formula, symmetry, case, method, remark, result
monoclinic Ga₂O₃, -, "Ga-site Pd (Pd_Ga), Ga site, CN = 6 (O), d_avg = 2.00 Å, M = 1 μB (q = 0), 2 μB (q = -1)", DD-r2SCAN, -, mass-weighted displacement ΔQ between the charge states (0/-1) 2.05 amu^½ Å; largest displacement of an atom between the charge states (0/-1) 0.19 Å
"metal–ferroelectric–metal stack (P4mm PbZr₀.₅Ti₀.₅O₃ (001) film, CoAl (001) electrodes with Co termination, short-circuited)", -, "16 cation planes thick, ending in (Zr,Ti)O2 below and PbO above, ordered alloy, CsCl-type CoAl strained to fit the film, abrupt single-domain model, polarized toward the top interface, planes counted from the interface that the polarization points away from", r2SCAN+rVV10, not checked against measurements, out-of-plane polar cation-anion offset in cation plane 1 0.33 Å; out-of-plane polar cation-anion offset in cation plane 2 0.41 Å; out-of-plane polar cation-anion offset in cation plane 3 0.33 Å; out-of-plane polar cation-anion offset in cation plane 4 0.44 Å; out-of-plane polar cation-anion offset in cation plane 5 0.33 Å; out-of-plane polar cation-anion offset in cation plane 6 0.44 Å
β-Si3N4(0001) with 6.0 NH2 and 6.0 NH per nm², -, "band of the Si-N stretch of NH2 bonded to Si (mixed with the motion of the slab's own bonds; the lower in wavenumber of 2 such; one mode per cell) at the reacting site after the step N-H* + Hf(NEtMe)4 → N-Hf(NEtMe)3* + HNEtMe, 1.5 nm² cell", DFT-PBEsol, "not checked against measurements; the product may have lower forms; less sure, as it couples to atoms that were held; rough, from few k-points", "infrared intensity (per cell, summed over both in-plane directions) 61 km/mol"
unpassivated TiN(100) surface, -, "etch step O3(g) → O (on 1 Ti) + O2 (on 2 Ti) (O3 breaking its O-O bond), A = 1.16 nm² per surface cell", r2SCAN+rVV10, -, Bader charge of the reacting Ti atom at the transition state 2.01 e
ferroelectric Pca2_1 ZrO₂(001) film sandwiched between Mo(110) electrodes under short-circuit conditions, -, "thickness 10 cation planes, electrode bcc Mo matched to the film lattice, ideal abrupt monodomain model, polarization measured from the cubic fluorite reference, numbering starts at the interface that P points away from", r2SCAN+rVV10, not checked against measurements, out-of-plane polar cation-anion offset in cation plane 8 0.29 Å; out-of-plane polar cation-anion offset in cation plane 9 0.29 Å
GaAs, -, "vacancy–Se defect pair (V_As–Se_As), total magnetic moment 0 μB for q = +2 and 1 μB for q = +1", DFT-HSE06, one charge is never the lowest (negative U); the pair isn't bound at some charges; such values missed their lab check, "relaxation energy (charge +2, from the geometry of charge +1) 0.57 eV; relaxation energy (charge +1, from the geometry of charge +2) 0.53 eV"
H interface diffusion at the Mo(110) ∥ β-Si₃N₄(0001) CSL interface, -, "15:2 surface unit cells, twist angle 19.5°, in-plane strain in Si₃N₄ of 3.6% and 1.5%", DFT-PBEsol, the same calculation in r2SCAN missed its lab check; an idealized interface, energy of the substitutional H above the most stable state of H there 1.18 eV; energy of the interstitial H above the most stable state of H there 0.00 eV
amorphous InGaZnO4 with 6.9 OH per nm², -, "C atom (in C3H10NOSn; bonded to 3 H and N; one of 2 alike) of the adsorbed product of the step O-SnMe(NMe2)2* + H2O → O-SnMe(NMe2)(OH)* + HNMe2 (earlier: SnMe(NMe2)3 binds at O-H and loses NMe2 as HNMe2), coverage 0.86 per nm²", PBEsol ΔSCF on r2SCAN+rVV10 geometries, "not checked against measurements; one small patch, and a learned potential made the glass; the surface is metastable, as it has a lower form; the product may have lower forms", core-level C 1s binding-energy shift (relative to C bonded to 3 H and N in gaseous SnMe(NMe2)3) -0.28 eV
interstitial H near the interface of amorphous ZrO2 on amorphous Al2O3, -, "4.2 Å into the amorphous ZrO2 from interface 2, bonded to 1 O at charge +1, bonded to 2 Zr at charge -2", HISS, "one site in one model; a metastable level in HSE06; the glass itself may hold the carrier; the H stays a proton, with its electrons on the stack's own atoms; the same calculation in HSE06 missed its lab check", transition level above valence band of amorphous ZrO2 (+1/0) 5.26 eV
pristine (100) face of MgO, -, "ordered monolayer of C6H6O (R-OH → RO* + H*, R = phenyl, H* on a surface anion), packing density 3.79 molecules/nm², 2 per supercell", BEEF-vdW on rev-vdW-DF2 geometries, "this kind of calculation missed its lab check; such changes were mostly too negative; protons moved, so the layer isn't quite the equation's product", "change in work function on coating (the step in the vacuum level, with no band bending) 0.77 eV"
a single Au adatom on bare TaC(100), -, -, transition-state theory on RPBE with r2SCAN+rVV10's prefactor, the same calculation in r2SCAN+rVV10 missed its lab check on barriers, rate per path of hopping in the easiest direction (25 °C) 4.2e+10 s⁻¹
interstitial H near the interfaces of the Si(001)/SiO₂/Hf₀.₅Zr₀.₅O₂ stack, -, "0.7 Å into the amorphous SiO2 from interface 2, the first interface of SiO2 with Hf0.5Zr0.5O2, bonded to 1 O at charge +1, bonded to 1 Hf + 1 Zr at charge -1", DFT-HSE06, "one site in one model; one charge is only metastable; the H stays a proton, with its electrons on the stack's own atoms; its depth differs with its charge; this method missed its lab check", transition level above valence band of Si (0/-1) -0.51 eV; transition level below conduction band of Si (0/-1) 1.64 eV; transition level above valence band of amorphous SiO2 (0/-1) 3.01 eV; transition level below conduction band of amorphous SiO2 (0/-1) 4.46 eV; transition level above valence band of amorphous Hf0.5Zr0.5O2 (0/-1) 2.59 eV; transition level below conduction band of amorphous Hf0.5Zr0.5O2 (0/-1) 2.72 eV
platinum grain-boundary diffusion along the CSL Σ5 (210)[001] symmetric tilt boundary in face-centred cubic iridium, -, -, DFT-r2SCAN, this method missed its lab check, "activation energy including any defect formation (along [001]) 3.06 eV; activation energy including any defect formation (along [1-20]) 3.20 eV; activation energy in the easiest direction minus the bulk's -1.09 eV; activation energy in the easiest direction minus the bulk's, plus the segregation energy -1.59 eV"
the aqueous cleavage of the Sc-O bond of Sc(OH)F(H2O)-OSc(OH)2(H2O) (a cluster model of Sc2O3) by F⁻, -, "3 further explicit waters, etchant at 1 mol/L, a path on which the metal first binds the new group", r2SCAN-D4/SMD//B3LYP-D4, "this method missed its lab check; includes the metal's uptake of water; the metal may hold too few waters; forms with a further bridge, which can be much lower, were left out", "Gibbs energy of the first transition state relative to the separated reactants (Sc-F forms, 25 °C) -36.4 kJ/mol; Gibbs energy of the second transition state relative to the separated reactants (Sc-O breaks, 25 °C) -50.3 kJ/mol"
non-crystalline HfAl₂O₅, -, "one Kr atom, at one cell's bottleneck, in a ring of 4 Al, 2 Hf and 6 O atoms, centred 1.14 Å from the nearest atom of the undisturbed glass, closest contact Kr to O 2.47 Å", r2SCAN on r2SCAN+rVV10 geometries, "not checked against measurements; a learned potential made the glass; bonds of the glass change; one of the path's saddles is unconfirmed, so the barrier may be too low; a lower path may be missing", "barrier to permeation (highest point of the easiest path through the glass, relative to the free gas) 7.31 eV; barrier to diffusion (highest point of the easiest path through the glass, relative to the lowest site) 4.16 eV"
diamond cubic Si, Fd-3m, "Pt on Si's site next to interstitial Li, net spin 0 μB at charge +1 and 1 μB at charge 0", DFT-r2SCAN, the spin is unsure; this method missed its lab check, transition level above valence band (+1/0) 0.32 eV; transition level below conduction band (+1/0) 0.45 eV
densified amorphous SiO2, -, "reaction Si-O + H2 → Si-H + H-O of one molecule with one Si-O bond, at one 1.62 Å bond picked as typical, with the attacked Si bonded to 4 O, and the leaving O to 2 Si at an angle of 137° to the bond", PBE0-D3(BJ) on r2SCAN+rVV10 geometries, "barely checked against measurements; the glass is a bond-switching model; probably about 0.2 eV too low, to judge by coupled cluster on molecules", transition-state energy (relative to the free gas and the empty glass) 2.70 eV; activation barrier (from the molecule's lowest state beside the bond) 2.29 eV
zinc blende ZnS, F-43m, "interstitial Pd (Pdᵢ) diffusion, path: the lowest for long-range travel, charge 0", DFT-r2SCAN, not checked against measurements, migration barrier at a hydrostatic volume change of -1.5% 0.416 eV; migration barrier at a hydrostatic volume change of +1.5% 0.349 eV; migration barrier at -2% biaxial strain in the (001) plane in the most favourable orientation 0.401 eV; migration barrier at +2% biaxial strain in the (001) plane in the most favourable orientation 0.314 eV; migration barrier at -1% strain under uniaxial stress along [110] in the most favourable orientation 0.377 eV; migration barrier at +1% strain under uniaxial stress along [110] in the most favourable orientation 0.360 eV
α-Al2O3, R-3c, "C on O's site next to Mg on Al's site, in its lowest form at each charge", DFT-HSE06, its two charges lie on unlike sites or axes; not checked against measurements, transition level above valence band (+1/0) 3.33 eV; pressure coefficient of the transition level's height above the valence band (+1/0) 6 meV/GPa; pressure coefficient of the transition level's depth below the conduction band (+1/0) 45 meV/GPa
WN, Pm-3m, Ar trapped at a vacancy of N, r2SCAN+rVV10 on rescaled r2SCAN geometries, "not checked against measurements; the lowest interstitial has a host atom off its site, which may take a high barrier to reach; in the undisturbed crystal it would dissolve less, bind to vacancies much more strongly and perhaps move faster; the small cell strains the interstitial, raising its energy", log10 of the vacancies per host atom needed to trap half of the Ar (100 °C) -48.2; log10 of the vacancies per host atom needed to trap half of the Ar (400 °C) -26.4; log10 of the vacancies per host atom needed to trap half of the Ar (800 °C) -16.3
wurtzite GaN, P63mc, "Ca on Ga's site next to Fe on Ga's site, charge 0, spin 2, about Cs symmetry, nucleus: Ga with 4 N at 1.94 to 1.97 Å, 3.16 Å from the atom with the most spin, mean of 2 alike", DFT-HSE06, the isotropic part lacks core polarization, principal ⁶⁹Ga hyperfine value (smallest in size) 8.46 MHz; principal ⁶⁹Ga hyperfine value (middle in size) 9.30 MHz; principal ⁶⁹Ga hyperfine value (largest in size) 12.4 MHz
amorphous oxide with a metal composition of In:Ga:Zn = 1:3:6, -, "Ga atom (bonded to 4 O at 1.83 to 1.88 Å), no defects, quench #5", r2SCAN with semicore states, such values missed their lab check; a learned potential made the glass, quadrupole coupling C_Q of ⁷¹Ga -17.7 MHz
amorphous In-Ga-Zn oxide (In:Ga:Zn = 1:1:4), -, "O atom (bonded to 1 Ga and 2 Zn at 1.79 to 1.95 Å), defect-free, quenched sample 6", LAK on r2SCAN geometries, such values missed their lab check; a learned potential made the glass, quadrupole coupling C_Q of ¹⁷O 4.56 MHz
monoclinic ZrO₂, P2₁/c, "C interstitial defect (Cᵢ), total magnetic moment 1 μB for q = +1 and 0 μB for q = 0", DD-r2SCAN, "one charge is never the lowest (negative U); the host also self-traps holes; such barriers missed their lab check, and real ones can be far lower", Marcus capture barrier (hole capture at charge 0) 1.23 eV
the reaction CH3CH2I* → CH3CHI* + H* on Ru(0001) precovered with 1.3 PhEt per nm², -, "1.59 nm² cell, PhEt: ethylbenzene", RPBE//rev-vdW-DF2, any barrier to entering the layer is left out; further bonds break past the saddle; the top lies below the separated reactants or products, energy of the transition state relative to the gas-phase reactant 1.24 eV
amorphous indium zinc oxide with an atomic In:Zn ratio of 1:2, -, "O atom (bonded to 1 In and 3 Zn; 3.28 Å from the defect) at an O vacancy with two H 4.1 and 4.2 Å away (charge 0; as two H on metals; the missing O was bonded to 4 In; the metals nearest to the vacant site are In at 2.3 Å, In at 2.6 Å, In at 2.6 Å, In at 2.8 Å and Zn at 3.0 Å)", DFT-r2SCAN, such values missed their lab check; a learned potential made the glass, quadrupole coupling C_Q of ¹⁷O -2.35 MHz; field-gradient asymmetry η 0.49
SiO₂ on a 4H-SiC(11-20) substrate, -, C atom (bonded to 4 Si at 1.83 to 1.90 Å; 3.1 Å from the defect's centre; 2.2 Å into the 4H-SiC from the interface) at Si on C's site (charge 0; 3.7 Å into the 4H-SiC from the interface) in a stack, PBEsol ΔSCF on HSE06 geometries, atoms' shifts narrowly missed their lab check; one small model of the interface, core-level C 1s binding-energy shift (relative to the same atom without the defect) -0.03 eV; initial-state part of the C 1s shift (relative to the same atom without the defect) 0.03 eV; final-state (screening) part of the C 1s shift (relative to the same atom without the defect) -0.06 eV
the gas-phase dissociative electron attachment e⁻ + MoCl5(hmds) → MoCl5⁻ + hmds, -, hmds: bis(trimethylsilyl)amido, B2GP-PLYP-D3(BJ)//ωB97X-D3(BJ), not checked against measurements; the double hybrid and the other functionals disagree, thermochemical threshold energy at 0 K -1.82 eV
fourth transition state in the aqueous cleavage of the Si-N bond of Si(NH2)2(OH)-N(SiH3)2 (a cluster model of silicon nitride) by F⁻ with NH4⁺, -, "3 further explicit waters, etchant at 1 mol/L, its parts already together, associative path; at this point: 2 H transfers", B3LYP-D4/C-PCM, -, Si-N distance (bond to the leaving group) 2.027 Å; magnitude of the imaginary frequency 1027 cm-1
dangling-bond center P2O≡In• near the interface between HfO₂ and an In-terminated InP(001) substrate, -, "1.0 Å into the InP from interface 2, the lower cation-terminated (001) face of InP against HfO2, Fermi level at the VBM of InP, against H2 molecules", DFT-r2SCAN, one site in one model; the carrier is trapped on other atoms nearby; a charge may be bound only by the small cell; not checked against measurements, formation energy from the H-passivated site (charge 0) 0.14 eV
amorphous oxide with a metal composition of In:Ga:Zn = 5:1:6, -, "Zn atom (bonded to 4 O; 3.50 Å from the defect) at an O vacancy with one H 2.5 Å away (charge -1; as H on metal; the missing O was bonded to 2 In and 2 Zn; the metals nearest to the vacant site are In at 1.6 Å, In at 1.9 Å, In at 2.5 Å, Zn at 2.5 Å and Zn at 2.8 Å)", HSE06 on r2SCAN geometries, "such values missed their lab check; a learned potential made the glass; it may ionize in a larger cell; metals trap two of the electrons, and in HSE06 such forms are almost never as stable as charge +1; includes a lasting rearrangement of the glass; the sign means little, as η is near 1", quadrupole coupling C_Q of ⁶⁷Zn 10.8 MHz
Al[CH₃CH(CH₂)CH₃]2F adsorbate on the Al-terminated Ni₂Al₃(10-11) slab, -, -, optB88-vdW//rev-vdW-DF2, the same calculation in rev-vdW-DF2 missed its lab check, "adsorption energy (negative if bound) -2.32 eV; formation energy (against Al(s), CH4(g), HF(g) and H2(g)) 1.22 eV"